Computed values

DFT-LDA run on Ta4SbS7 (C2/m), close dopant pair finished: electronic density of states near the Fermi level (within about 0.4 eV) = 0.589 states/eV per atom
HSE run on (110)-oriented ordered LiBr0.5I0.5 surface (I-42d), 4.3 Å thin film finished: average nearest-neighbour interatomic distance = 2.483 Å, z_max − z_min of the slab's atomic positions = 2.726 Å, min. internuclear distance = 2.420 Å